First-principles data

According to ωB97M-V//ωB97X-D3(BJ), gaseous MoCp2(NH2)2 (name: diamidobis(cyclopentadienyl)molybdenum) has a Mo 4d weight in the hole orbital created by vertical ionization of 77 %, a C 2p weight in the hole orbital created by vertical ionization of 15 %, a H 1s weight in the hole orbital created by vertical ionization of 4 % and a √⟨r²⟩ of the orbital emptied upon vertical ionization of 1.6 Å.
According to ωB97M-V//ωB97X-D3(BJ), gaseous Mo(EtCp)2 (name: bis(ethylcyclopentadienyl)molybdenum) has a Mo 4d weight in the hole orbital created by vertical ionization of 80 %, a C 2p weight in the hole orbital created by vertical ionization of 19 % and a √⟨r²⟩ of the orbital emptied upon vertical ionization of 1.6 Å.
According to ωB97M-V//ωB97X-D3(BJ), gaseous Mo(EtCp)(NO) (name: (ethylcyclopentadienyl)(nitrosyl)molybdenum) (remark: a ground state's spin is unsure; spin-contaminated) has a Mo 4d weight in the hole orbital created by vertical ionization of 41 %, a C 2p weight in the hole orbital created by vertical ionization of 24 %, an O 2p weight in the hole orbital created by vertical ionization of 17 %, a N 2p weight in the hole orbital created by vertical ionization of 13 %, a fraction of the orbital vacated by vertical ionization not spanned by the occupied free-atom shells of 5 % and a √⟨r²⟩ of the orbital emptied upon vertical ionization of 2.0 Å.
According to ωB97M-V//ωB97X-D3(BJ), gaseous Mo(CO)3(PH3) (name: tricarbonyl(phosphine)molybdenum) has a Mo 4d weight in the hole orbital created by vertical ionization of 70 %, an O 2p weight in the hole orbital created by vertical ionization of 16 %, a C 2p weight in the hole orbital created by vertical ionization of 9 % and a √⟨r²⟩ of the orbital emptied upon vertical ionization of 1.8 Å.
At the ωB97M-V//ωB97X-D3(BJ) level, gaseous MoH(CO)5 (name: pentacarbonylhydridomolybdenum) (remark: spin-contaminated) shows a Mo 4d weight in the hole orbital created by vertical ionization of 57 %, a C 2p weight in the hole orbital created by vertical ionization of 17 %, an O 2p weight in the hole orbital created by vertical ionization of 14 %, a H 1s weight in the hole orbital created by vertical ionization of 8 % and a √⟨r²⟩ of the orbital emptied upon vertical ionization of 1.8 Å.
According to ωB97M-V//ωB97X-D3(BJ), gaseous MoCp2(NH2) (name: amidobis(cyclopentadienyl)molybdenum) has a Mo 4d weight in the hole orbital created by vertical ionization of 60 %, a N 2p weight in the hole orbital created by vertical ionization of 21 %, a C 2p weight in the hole orbital created by vertical ionization of 17 % and a √⟨r²⟩ of the orbital emptied upon vertical ionization of 1.7 Å.
At the ωB97M-V//ωB97X-D3(BJ) level, gaseous Mo(acac)2 (name: bis(acetylacetonato)molybdenum) shows a Mo 4d weight in the hole orbital created by vertical ionization of 77 %, an O 2p weight in the hole orbital created by vertical ionization of 14 % and a √⟨r²⟩ of the orbital emptied upon vertical ionization of 1.4 Å.